First-principles data

hydroxylated α-Al2O3(0001) slab bearing 15.3 bridging OH per square nanometer of surface, band of the O-H stretch of hydrogen-bonded OH bonded to two Al and Ru (the lower in wavenumber of 2 such; one mode per cell) at the reacting site after the step O-H* + Ru(EtCp)2 → O-Ru(EtCp)* + EtCpH, 1.4 nm² cell by r2SCAN+rVV10 (remark: not checked against measurements; the product may have lower forms) => IIR per cell (E ⊥ surface) 8.2 km/mol
amorphous SiO2 with 4.1 OH/nm², band of the O-H stretch of hydrogen-bonded OH bonded to Si (the higher in wavenumber of 2 such; one mode per cell) at the reacting site before the step O-H* + SiMe3(NEt2) → O-SiMe2(NEt2)* + CH4, 1.5 nm² cell by r2SCAN+rVV10 (remark: not checked against measurements; one small patch, and a learned potential made the glass) => IIR per cell (E ⊥ surface) 12 km/mol